{"compound": "gas-phase dissociative ionization e⁻ + AlMe2(AsH3) → AlMe2 + AsH3⁺ + 2 e⁻", "method": "r2SCAN-D4//ωB97X-D3(BJ)", "remark": "not checked against measurements", "reaction threshold energy from thermochemistry at 0 K [eV]": 10.09}
{"compound": "Si(100)-(2×1), with one F on each dimer atom", "system": "etch step (*Si)2(*SiF)Si• + CF4(g) → (*Si)2(*SiF)SiF + CF3(g) (the dangling bond taking F from CF4), 1.18 nm² cell", "method": "r2SCAN+rVV10", "new silicon–fluorine bond length in the product [angstrom]": 1.60}
{"compound": "clean Ir(111)", "system": "N atom (in C9H17N2Zr; bonded to 2 C and Zr, and to Ir of the surface; one of 2 alike) of reacted ZrCp(NMe2)3 (split into C9H17N2Zr (on Ir) and C2H6N (on Ir)), coverage 0.98 per nm²", "method": "r2SCAN on r2SCAN+rVV10 geometries", "remark": "other products may be lower", "N Bader charge (ground state) [e]": -1.17, "q_Bader(N) with the core hole (hole charge included) [e]": -1.17, "ΔN_Bader of the adsorbate (core-hole state minus ground state, overestimates charge transfer)": 0.72}
{"compound": "a Si dangling bond (backed by three Si) with added F near the interface of Si2N2O on Si(001)", "system": "1.0 Å into the Si from interface 2", "method": "r2SCAN", "remark": "one site in one model; shallow levels aren't counted; a lower structure may be missing", "defect charge stable across the Si bandgap [e]": 0.00}
{"compound": "Ga-Zn-O in the amorphous phase (Ga:Zn at. ratio 1:1)", "system": "Ga atom (neighbours O at 1.83, 1.83, 1.90 and 1.90 Å; nearest metal Zn at 3.07 Å; 7.18 Å from the defect) at an O vacancy holding one H (charge 0; as H on metal; the missing O was bonded to 1 Ga and 3 Zn; nearest metals Zn at 2.0 Å, Zn at 2.0 Å, Ga at 2.0 Å, Zn at 2.1 Å and Zn at 3.6 Å)", "method": "r2SCAN", "remark": "not checked against measurements; a learned potential made the glass; this method's Ga and In couplings were 30 to 70% too small in two measured radicals; the isotropic part lacks core polarization; this form is never the stable one in HSE06", "⁶⁹Ga Fermi-contact hyperfine constant [MHz]": 98.0, "⁶⁹Ga principal HFCC (smallest in magnitude) [MHz]": 93.0, "⁶⁹Ga hyperfine tensor eigenvalue of second-largest magnitude [MHz]": 94.0, "principal value of A(⁶⁹Ga) with the largest magnitude [MHz]": 106}
{"compound": "zinc blende GaN with Li on 12.5% of the cation sites and Nb on 12.5% of the cation sites", "system": "stress-free, one quasi-random Ga36Li6Nb6N48 cell", "method": "r2SCAN+rVV10", "remark": "not checked against measurements", "ΔE vs. wurtzite (B4) [meV per formula unit]": -46.5}
{"compound": "Al(C2H5)2Cl_ads → Al(C2H5)2_ads + Cl_ads on aluminum-terminated RuAl(100)", "method": "r2SCAN+rVV10//rev-vdW-DF2", "remark": "this method puts whole depositions too far uphill", "energy change of the surface reaction, each species adsorbed on its own [eV]": 0.68}
{"compound": "clean W(110)", "system": "surface W atom (bonded to 10 W, and to Sn of the adsorbate; level with the adsorbate-free surface's top heavy atom) beside reacted Sn(NMe2)4 (split into C4H12N2Sn (on W) and 2 × C2H6N (on W)), coverage 0.88 per nm²", "method": "r2SCAN ΔSCF on r2SCAN+rVV10 geometries", "remark": "its lab check passed, but had no case like this; other products may be lower", "E_B(W 4f7/2) (E_F = 0, calibrated to one experimental line) [eV]": 31.03, "binding energy offset of the tungsten 4f7/2 photoemission peak from the substrate's own peak [eV]": -0.36, "initial-state component of the W 4f7/2 binding energy shift with respect to the substrate line [eV]": -0.26, "ΔBE_final(W 4f7/2) vs. substrate peak [eV]": -0.10}
{"compound": "reaction TiCpCl3* + SiH3* → TiCpCl2* + SiH3Cl* on Si-terminated C54-TiSi2(111)", "method": "r2SCAN+rVV10//rev-vdW-DF2", "remark": "the same calculation in rev-vdW-DF2 missed its lab check; only an estimate, as no saddle converged", "E_act vs. separately adsorbed reactants [eV]": 0.45}
{"compound": "gas-phase electron-impact dissociative ionization InCl2(OH) + e⁻ → OH⁺ + InCl2 + 2e⁻", "method": "PBE0-D3(BJ)//ωB97X-D3(BJ)", "remark": "not checked against measurements", "reaction threshold energy from thermochemistry at 0 K [eV]": 16.26}
{"compound": "monoclinic HfO2", "space_group": "P21/c", "system": "Re on the Hf site, net spin 2 μB at charge -1 and 3 μB at charge -2", "method": "r2SCAN", "remark": "a lower electronic state was found; one charge is never the lowest (negative U); the spin is unsure; from an extrapolated curve; such values missed their lab check", "reorganization energy in charge state -2, from the optimized geometry of charge state -1 [eV]": 2.60}
{"compound": "thermal ALD, film: MoSi2, starting surface: tetragonal MoSi2(112), Si-terminated, pulse sequence: MoCl4, Si2Cl6, H2", "system": "doses: 10 Pa for 2 s then 100 Pa for 10 s then 100 Pa for 10 s, with 5 s purges", "method": "a mean-field microkinetic model on rev-vdW-DF2 (worse than guessing on published processes)", "remark": "this model missed its lab check; some by-products' volatility is assumed; etching; that may be false, as this functional puts deposition too far uphill", "net Mo GPC at 400 °C [atoms/nm²]": -0.52, "net Si GPC at 400 °C [atoms/nm²]": -1.1}